When diffusion of the pair of substitutional Co and a vacancy on Rh sites along the Σ3 (111)[1-10] symmetric tilt grain boundary in CsCl-type RhAl is calculated with r2SCAN (remark: not checked against measurements), the E_seg relative to the same defect in bulk RhAl (negative = bound) is -0.20 eV. When the S_O-Ca_Hf complex in monoclinic HfO2 (charge +1, spin 1/2, on the O site with 3 Hf at a mean 2.08 Å, about C1 symmetry, nucleus: O with 3 Hf at 2.04 to 2.13 Å, 2.62 Å from the atom with the most spin) is calculated with DD-PBE0 on HSE06 geometries (remark: this charge is never the stable one), the ¹⁷O Fermi contact term is -11.0 MHz, the ¹⁷O anisotropic HFCC A_aniso (A∥ = A_iso + 2A_aniso) is -5.78 MHz, the CQ(¹⁷O) is 0.87 MHz and the atomic spin population (Voronoi partitioning) is 0.037 electrons. We ran RPBE on rescaled r2SCAN geometries on an excess carbon atom in a-Ti47N33O20 (mean over sampled cells, zero-point vibrations neglected) (remark: not checked against measurements; a site's energy may be too low, if the glass itself settled; a most stable site has a host atom moved to another place, and a lower one may have been missed; an unconverged hop may be higher; the chain of hops may not join up in DFT; for H in metallic glasses such barriers are mostly above the measured ones; a learned potential made the glass) and found that its activation energy for diffusion is 4.11 eV. We ran HSE06 ΔSCF on r2SCAN+rVV10 geometries on a surface In atom (bonded to 5 O, and to F of the adsorbate; 1.0 Å below the adsorbate-free surface's top heavy atom; one of 4 alike) beside reacted NF3 (split into NO (with O from the slab, on O) and 3 × F (on In)) on bare (111) surface of cubic bixbyite In2O3 (coverage 0.56 × 10¹⁴ cm⁻²) (remark: its lab check passed, but had no case like this; other products may be lower) and found that its ΔEB(In 3d5/2) relative to the substrate line is 0.36 eV. We ran PBE0-D3(BJ)/SMD//B3LYP-D4 on the aqueous cleavage of the Si-O bond of Si(NH2)(OH)2-OSiH3 (a cluster model of silicon oxynitride) by HO2⁻ (keeping its O-O bond) (3 further explicit waters, etchant at 1 mol/L, an alternative to the lowest path found, associative path) (remark: this method missed its lab check) and found that its overall free-energy barrier ΔG‡ (25 °C, largest climb from the reactants or any earlier minimum) is 61.0 kJ/mol. We ran HSE06 on the La_Zr-Hf_Zr complex in monoclinic ZrO2 in P21/c (charge 0, spin 1/2, about C1 symmetry, nucleus: Zr with 7 O at 2.03 to 2.33 Å, 3.9 Å from the atom with the most spin) (remark: a lower, rearranged state exists) and found that its ⁹¹Zr quadrupole coupling constant CQ is 23.0 MHz, its nuclear quadrupole coupling asymmetry η is 0.87, its atomic spin population (Voronoi partitioning) is 0.004 electrons, its spin-up minus spin-down s occupation in the atom's PAW sphere is 0.001 electrons, its p-orbital spin population in the atom's PAW sphere is 0.002 electrons and its integrated d spin density inside the atomic PAW sphere is 0.001 electrons. When the N_i-B_Al complex in AlN (charge +3, Cs symmetry, local vibrational mode: the 3rd highest of 5, shared by the defect's N and B) is calculated with r2SCAN (remark: the structure may be metastable in r2SCAN), the harmonic ¹⁴N → ¹⁵N isotope shift for the defect N atom is -20.9 cm⁻¹, the harmonic vibrational frequency shift on substituting ¹⁰B for the defect's ¹¹B is 9.2 cm⁻¹ and the Δω_harm (¹⁴N → ¹⁵N, one N at 1.30 Å from the defect N) is -7.6 cm⁻¹. We ran HSE06 on substitutional Ta on the Hf site adjacent to a S vacancy in freestanding single-layer 1T-HfS2 (remark: such values missed their lab check) and found that its (+2/+1) thermodynamic transition level above the valence band edge is 1.24 eV, its (+2/+1) thermodynamic transition level below the conduction band edge is 0.94 eV, its ε(+2/+1) vs. vacuum is -5.82 eV, its (+1/0) thermodynamic transition level above the valence band edge is 1.73 eV, its donor ionization energy (+1/0) is 0.46 eV and its ε(+1/0) vs. vacuum is -5.33 eV.